a single Co adatom on Cu(100) with Al in a quarter of its top layer by r2SCAN+rVV10 (remark: the added element's arrangement is assumed) → closest Cu separation at the energetically most favourable adsorption site 2.40 Å, adatom height at the lowest-energy site, relative to the outermost atom of the clean surface 1.54 Å, q_Bader at the most stable adsorption site -0.20 e, adatom local spin magnetic moment, magnitude, by Hirshfeld analysis at the energetically most favorable site 2.07 μ_B